Calculated properties

- Ag2O (space group P42/nnm), Pt substituting for Ag, doped at 1 in 16, biaxially strained by -0.8% in the (001) plane: WC (remark: doubtful: it includes the strain energy of another functional's geometry) substitution energy E_sub 0.7 eV
- BaMn2Sb2 (space group I4/mmm), Sr substituting for Ba, 1 out of 5: PBEsol substitution energy E_sub 0.3 eV
- ordered Cd0.5Hg0.5Te (space group P-4m2), Li substituting for Cd, 1 out of 8: PBEsol (remark: doubtful) substitution energy E_sub -0.3 eV
- AlGaO3 (space group Cm), Ge substituting for Al (6-fold site), 1 out of 6: PBE+D3(BJ) (remark: doubtful: it includes the strain energy of another functional's geometry) substitution energy E_sub 5.3 eV
- Al3AuLa (space group I4mm), Pd substituting for Au, 1 out of 5: revPBE (remark: doubtful: it includes the strain energy of another functional's geometry) substitution energy E_sub -0.3 eV
- CuMgO2 (space group P21/m), In substituting for Cu (site 2 of 2), 1 out of 8: rev-vdW-DF2 (remark: doubtful: it includes the strain energy of another functional's geometry) substitution energy E_sub -1.7 eV
- ordered NbAs0.5P0.5 (space group P1), Mo substituting for Nb (site 2 of 4), 1 out of 12: PET-OMAD-S (machine-learned potential) substitution energy E_sub 0.8 eV
- AlCuNi6 (space group P4/mmm), Pd substituting for Cu, 1 out of 4: SevenNet-0 (machine-learned potential) substitution energy E_sub 0.2 eV
- AuBe (space group P213), In substituting for Au, 1 in 16: MACE-MPA-0 (machine-learned potential) substitution energy E_sub 1.0 eV
- O2Ru (space group P42/mnm), F substituting for O, 1 out of 16: r²SCAN+rVV10 (remark: doubtful: it includes the strain energy of another functional's geometry) substitution energy E_sub -0.7 eV
- CuS4Ti2 (space group I41/amd), Sn substituting for Ti, 1 out of 8: PBEsol substitution energy E_sub 2.8 eV
- zircon-type O4PY, F substituting for O, 1 out of 24: LDA (remark: doubtful: it includes the strain energy of another functional's geometry) substitution energy E_sub 2.3 eV